At the DFT-PBEsol level, SrTiO₃ perovskite with 2 Al on Ti sites and 1 oxygen vacancy per 8 f.u. (lowest arrangement found, stress-free, space group Amm2, pseudocubic axes a ≤ b ≤ c) (remark: the same calculation in r2SCAN+rVV10 missed its lab check; the cell is polar, so this may be a frozen ferroelectric's response; omits the quantum motion that keeps real SrTiO3 non-polar) shows an ω_soft (E ∥ a) of 137 cm^-1, a frequency of the b-polarised soft phonon of 137 cm^-1, a soft-mode frequency along the c axis of 24 cm^-1, a relative weight of the soft mode in the phonon part of the permittivity (E ∥ a) of 0.24, a fractional soft-mode contribution to ε_ion along b of 0.24 and a relative contribution of the soft mode to the lattice dielectric constant along c of 0.99.

According to rev-vdW-DF2, Ti(NH2)CpCl3 adsorbed on N/Ti-terminated TiN(100) has a net Bader charge of the adsorbate of -1.18 e, a ΔΦ_ads at an area of 1.34 nm² per adsorbate of 0.38 eV and a wavenumber of the stiffest harmonic adsorbate mode of 3410 cm^-1.

At the r2SCAN+rVV10 level, Mo(CO)6 adsorbed on a full inhibitor layer of CF3COOH (bound by CF3COOH + OH* → C2O2F3* + H2O; 3.6 per nm²) on amorphous Al2O3 with 7.2 OH per nm² (1.11 nm² cell) (remark: one patch of a glass that a learned potential made; the slab has a lower form) shows a closest C···F contact, C of the molecule to F of an inhibitor of 2.97 angstrom, a Mo height of the precursor above the pristine layer's top heavy atom of 0.8 angstrom and a Q_Bader(adsorbate) of 0.01 e.

At the DFT (r2SCAN) level, Ru diffusion by exchange with a vacancy in MoC (P-6m2) (replacing molybdenum, with a molybdenum-site vacancy as its partner) (remark: this method missed its lab check) shows an Ea for diffusion at constant cv of 3.04 eV.

At the r2SCAN+rVV10 level, initially bare wurtzite ZnO(10-10) with 1.5 × 10¹⁴ O cm⁻² each replaced by 2 F (1.34 nm² surface cell) (remark: from a provisional projection) shows a mean ICOHP of the intact Zn–O back bonds before modification, for surface Zn bonded to 1 F of the added atoms of -2.12 eV and an avg. ICOHP (Zn–O back bonds, intact), after modification, surface Zn bound to 1 added F of -2.17 eV.

At the HSE06-D3(BJ)//r2SCAN+rVV10 with a ωB97M-V cluster correction level, the reaction SiH2Cl2(g) → SiH2Cl* + Cl* (dissociative adsorption) at the two atoms of one dimer (bare Si and bare Si) on H-covered silicon (001) surface with 2×1 periodicity, apart from the reaction site, containing one subsurface C atom just under the reaction site (2.36 nm² surface cell) (remark: r2SCAN+rVV10 missed its lab check on barriers) shows a barrier height referenced to the adsorbed state of 0.09 eV, an ETS relative to separated reactants of -0.51 eV, a reverse barrier height Eb,rev of 2.08 eV and an overall energy barrier (largest rise from any state to a later one) of 0.09 eV.

According to r2SCAN+rVV10, a freestanding ZrO₂ membrane with (101) faces and 4 cation layers, derived from the polar oIII polymorph (Pca2_1) (polar axis ∥ c, H₂O adsorbed on both sides (3 per side per 37 Å² cell), the positive side losing 1 H⁺ per cell to the negative side) (remark: not checked against measurements; sensitive to the arrangement of H) has a vacuum level step across the film (positive-polarization side minus negative-polarization side) of -0.36 eV and an ionisation energy change ΔIE from the bare film (bulk band-edge reference, two-face average) of -0.60 eV.

At the r2SCAN + T-matrix and Boltzmann transport level, As_{Ga} in GaInZnO₄ (R3m) (ordered structure, neutral charge state, defect concentration 1×10²⁰ cm⁻³) (remark: this method missed its lab check; the real, disordered material conducts heat much less well; rough, as an atom is too loosely held to be harmonic) shows a mode-averaged phonon-defect scattering rate at 0.5 THz with only the interatomic force constants (IFCs) perturbed of 0.078 ns⁻¹, a mode-averaged phonon-defect scattering rate at 1 THz with only the interatomic force constants (IFCs) perturbed of 1.8 ns⁻¹, a mode-averaged phonon-defect scattering rate at 1.5 THz with only the interatomic force constants (IFCs) perturbed of 31 ns⁻¹, a mode-averaged phonon-defect scattering rate at 2 THz with only the interatomic force constants (IFCs) perturbed of 160 ns⁻¹, a mode-averaged phonon-defect scattering rate at 3 THz with only the interatomic force constants (IFCs) perturbed of 69 ns⁻¹ and a mode-averaged phonon-defect scattering rate at 4 THz with only the interatomic force constants (IFCs) perturbed of 60 ns⁻¹.

According to r2SCAN on HSE06 geometries, a Sb_{Si}-V_{Si} pair in Si (charge 0, spin 1/2, about Cs symmetry, nucleus: Si with 4 Si at 2.35 to 2.36 Å, 3.83 Å from the atom with the most spin, mean of 2 alike) (remark: the ground state is unsure) has a N↑ − N↓ in the atom's Voronoi cell of 0.035 electrons.

According to DFT (r2SCAN), the Σ65 (740)[001] symmetric tilt grain boundary in fcc Rh (remark: not checked against measurements) has a W_sep of 3.95 J m⁻².

At the r2SCAN-D4//PBE0-D3(BJ) level, the gas-phase reaction TiI(NMe2)3 → TiI(NMe2)2 + NMe2 (remark: not checked against measurements) shows a bond strength as the dissociation enthalpy at T = 298 K of 332.7 kJ mol⁻¹.

At the DFT (r2SCAN) level, Ru-site Si at the commensurate RuAl(110)/TiN(111) heterointerface, Ti-terminated on the TiN side (one solute atom per 1.64 nm², with TiN strained 1.7% and -1.2% to fit a 13:21 surface-cell match at 11.3° rotation) (remark: this method missed its lab check; an idealized interface, with no sites tried inside the TiN; the conductor would break within itself first) shows a Rice-Wang change in work of separation per solute atom, solute on the TiN fracture surface (negative if embrittling) of 0.03 eV and a ΔW_sep (solute on the TiN fracture surface) of 0.00 J m⁻².